First-principles data

PBE+D3(BJ) run on W4Se7Te (Cm), (100) in-plane biaxial strain of -2.4% finished: largest Te–ligand distance in the first coordination shell = 2.702 Å, εzz (z normal to the (100) plane) = 1.003 %
PBE+D3(BJ) run on Mo2S3Te (Imm2), (010) in-plane biaxial strain of +0.75% finished: largest Te–ligand distance in the first coordination shell = 2.699 Å, εzz (z normal to the (010) plane) = -0.331 %
GGA-PBEsol run on Zn2MgSeTe2 (Imm2), (001) in-plane biaxial strain of -1.6% finished: largest Te–ligand distance in the first coordination shell = 2.749 Å, εzz (z normal to the (001) plane) = 1.932 %
r²SCAN run on Zn7HgSeTe7 (Pm), +1% [001] uniaxial strain finished: largest Te–ligand distance in the first coordination shell = 2.792 Å, mean transverse strain ε_trans = -0.230 %
PBE+D3(BJ) run on As2Te3 (C2/m), +0.8% [100] uniaxial strain finished: largest Te–ligand distance in the first coordination shell = 3.130 Å, mean transverse strain ε_trans = -0.124 %
GGA-PBEsol run on Cd2Mg2SeTe3 (Fmm2), (001) in-plane biaxial strain of +1.6% finished: largest Te–ligand distance in the first coordination shell = 2.827 Å, εzz (z normal to the (001) plane) = -2.330 %
LDA run on Hg7SeSTe5 (Cm), (001) in-plane biaxial strain of +0.75% finished: largest Te–ligand distance in the first coordination shell = 2.813 Å, εzz (z normal to the (001) plane) = -0.703 %
GGA-PBE run on Cd2HgTe3 (C222), +2% biaxial strain in the (001) plane finished: largest Te–ligand distance in the first coordination shell = 2.896 Å, εzz (z normal to the (001) plane) = -2.625 %
rev-vdW-DF2 run on Mo3WTe8 (Pmm2), -2% [001] uniaxial strain finished: largest Te–ligand distance in the first coordination shell = 2.736 Å, mean transverse strain ε_trans = 0.431 %
r2SCAN+D3(BJ) run on Y2Bi2Se3Te3 (Cm), -4.5% biaxial strain in the (100) plane finished: largest Te–ligand distance in the first coordination shell = 3.231 Å, εzz (z normal to the (100) plane) = 3.265 %
GGA-PBE run on Cd4PTe2Br (Pmm2), +1.6% [100] uniaxial strain finished: largest Te–ligand distance in the first coordination shell = 2.974 Å, mean transverse strain ε_trans = -0.585 %
GGA-PBEsol run on SnGeSb2Te5 (Cm), (010) in-plane biaxial strain of -1% finished: largest Te–ligand distance in the first coordination shell = 3.245 Å, εzz (z normal to the (010) plane) = 0.048 %
PBE+D3(BJ) run on BiSb5Te9 (Cm), (001) in-plane biaxial strain of -2.4% finished: largest Te–ligand distance in the first coordination shell = 3.194 Å, εzz (z normal to the (001) plane) = 2.607 %
GGA-PBEsol run on MnTe (Cmc2_1), +0.75% [010] uniaxial strain finished: largest Te–ligand distance in the first coordination shell = 2.667 Å
GGA-PBE run on HgZnCd4Mg2Te8 (Imm2) finished: largest Te–ligand distance in the first coordination shell = 2.877 Å
GGA-PBEsol run on Hg3ZnSe2TeS (Pm), +2% biaxial strain in the (001) plane finished: largest Te–ligand distance in the first coordination shell = 2.773 Å, εzz (z normal to the (001) plane) = -1.788 %
GGA-PBE run on Sn2CdPb3Te6 (Amm2), (100) in-plane biaxial strain of -1% finished: largest Te–ligand distance in the first coordination shell = 3.349 Å, εzz (z normal to the (100) plane) = 0.165 %
GGA-PBEsol run on MnOTe (Imm2) finished: largest Te–ligand distance in the first coordination shell = 2.677 Å
GGA-PBE run on Cd4SSeTe2 (Pm), +0.5% [010] uniaxial strain finished: largest Te–ligand distance in the first coordination shell = 2.859 Å, mean transverse strain ε_trans = -0.165 %
rev-vdW-DF2 run on Ge2TeSe (Pmc2_1), -3.6% [100] uniaxial strain finished: largest Te–ligand distance in the first coordination shell = 2.827 Å, mean transverse strain ε_trans = 1.565 %